First-principles data

crystal, space group, system, functional, remark, quadrupole coupling eQVzz/h of ⁹¹Zr [MHz], net spin on the atom (in its Voronoi cell) [electrons]
monoclinic zirconia, -, "zirconium vacancy, charge -1, spin 1/2, about C1 symmetry, nucleus: Zr with 7 O at 2.03 to 2.29 Å, 3.13 Å from the atom with the most spin", DD-PBE0 on HSE06 geometries, the state is in doubt, 21.4, 0.002
HfZrO4, Pc, "vacancy of O next to a vacancy of Zr, polar orthorhombic phase, Hf and Zr in alternate (001) planes, charge -1, spin 1/2, on the O site with 1 Hf and 2 Zr at a mean 2.11 Å, about C1 symmetry, nucleus: Zr with 7 O at 2.07 to 2.27 Å, 3.79 Å from the atom with the most spin", PBEsol on HSE06 geometries, this charge is never the stable one, 16.0, 0.006